Computed values

monoclinic HfO2 (P21/c), W on Hf's site next to interstitial H | PBE0 (remark: some electrons of W_Hf–H_i(-2) may be the host's own) | pair binding energy for (W_Hf–H_i)′′ from W_Hf′ + H_i′ (> 0 is attractive): -0.02 eV
α-quartz SiO2 (P3221), S on O's site next to S on O's site | r²SCAN | pair binding energy for (S_O–S_O)^{••} from S_O^{•} + S_O^{•} (> 0 is attractive): 0.60 eV | pair binding energy for (S_O–S_O)^{•} from S_O^{×} + S_O^{•} (> 0 is attractive): 0.75 eV | pair binding energy for (S_O–S_O)^{×} from S_O^{×} + S_O^{×} (> 0 is attractive): 0.05 eV
monoclinic ZrO2 (P21/c), La on Zr's site next to Si on Zr's site | HSE06 (remark: the host may rearrange around La_Zr–Si_Zr(+2); the host may rearrange around La_Zr(+1)) | pair binding energy for (La_Zr–Si_Zr)^{••} from La_Zr^{•} + Si_Zr^{•} (> 0 is attractive): 0.82 eV